Calculated properties

| Crystal | Case | Functional | Remark | Result |
|---|---|---|---|---|
| single Mo atom adsorbed at the B step edge (triangular microfacet) of Rh(111) | - | transition-state theory on RPBE with PBEsol's prefactor | the same calculation in r2SCAN+rVV10 missed its lab check on barriers; the adatom is metastable, as it's lower once it enters or rearranges the surface | hopping rate per path along the step edge, at its foot, at 25 °C 39000 s⁻¹; hopping rate per path along the step edge, at its foot, at 100 °C 1.3e+06 s⁻¹; hopping rate per path along the step edge, at its foot, at 250 °C 7.3e+07 s⁻¹; hopping rate per path along the step edge, at its foot, at 400 °C 6.8e+08 s⁻¹ |
| reaction Ru(Me-amd)* + O* → Ru(CH3NC(CH3)NCH2)* + OH* on Ru(10-11) | Me-amd: N,N'-dimethylacetamidinate | optB88-vdW//rev-vdW-DF2 | the same calculation in rev-vdW-DF2 missed its lab check | activation energy Ea (reference: reactants adsorbed separately) 1.47 eV |
| silicon-I | C interstitial defect, charge 0 | r²SCAN | such values missed their lab check; one k-point can split like atoms by about 0.3 eV; the frozen core may make Si's shifts 10 to 20% too large | initial-state Si 2p core-level binding-energy shift relative to the perfect crystal, averaged over 2 atoms 4.0 Å from the defect center 0.13 eV |
| wurtzite cadmium selenide | P substituting for Cd | r2SCAN+rVV10 | - | Q_Bader(P), q = +3 0.57 e; Q_Bader(P), q = +2 0.50 e; Q_Bader(P), q = +1 0.42 e; Q_Bader(P), q = 0 0.32 e |